Al2O3 on the As-terminated (001) face of In0.5Ga0.5As, As dangling bond (backed by one Al, one Ga and one In) with added F (charge -2; 0.1 Å into the In0.5Ga0.5As from the interface; nearest its centre are Al at 1.4 Å, As at 1.7 Å and F at 1.7 Å) in a stack
functional: PBEsol on HSE06 geometries
remark: atoms' shifts narrowly missed their lab check; one small model of the interface; the alloy is an ordered stand-in; the passivant doesn't stay bonded at the defect; the defect has rebonded away from its first site
defect-induced Al 2p BE shift in the initial-state approximation (one atom, 3.4 Å from the defect center): -0.30 eV
defect-induced In 3d BE shift in the initial-state approximation (one atom, 3.5 Å from the defect center): -0.46 eV
change in Al 2p binding energy on introducing the defect (initial-state model, single atom, lower in value of 2 kinds of site 3.8 Å from the defect centre): -0.42 eV
initial-state contribution to the defect-induced Al 2p binding-energy shift ΔEB of an individual atom 3.8 Å from the defect center (algebraically higher of 2 distinct shifts at that distance): -0.30 eV
change in O 1s binding energy on introducing the defect (initial-state model, single atom, lower in value of 2 kinds of site 4.0 Å from the defect centre): -0.69 eV
initial-state contribution to the defect-induced O 1s binding-energy shift ΔEB of an individual atom 4.0 Å from the defect center (algebraically higher of 2 distinct shifts at that distance): -0.42 eV

Al2O3 film on (0001)-oriented 4H-SiC, interstitial H (charge -1; 2.9 Å into the amorphous Al2O3 from the interface at the Si face (0001) of 4H-SiC; nearest its centre are H at 0.0 Å, Al at 1.5 Å and Al at 1.9 Å) in a stack
functional: PBEsol on HSE06 geometries
remark: atoms' shifts narrowly missed their lab check; one small model of the interface; includes a wider rearrangement of the stack
defect-induced Al 2p BE shift in the initial-state approximation (one atom, 1.5 Å from the defect center): -1.38 eV
defect-induced Al 2p BE shift in the initial-state approximation (one atom, 1.9 Å from the defect center): -0.36 eV
defect-induced O 1s BE shift in the initial-state approximation (one atom, 2.0 Å from the defect center): -1.74 eV
change in O 1s binding energy on introducing the defect (initial-state model, single atom, lower in value of 2 kinds of site 2.5 Å from the defect centre): -1.43 eV
initial-state contribution to the defect-induced O 1s binding-energy shift ΔEB of an individual atom 2.5 Å from the defect center (algebraically higher of 2 distinct shifts at that distance): -0.20 eV
defect-induced O 1s core-level binding energy shift (initial-state approximation, mean of 2 atoms at 2.6 Å from the defect centre): -0.32 eV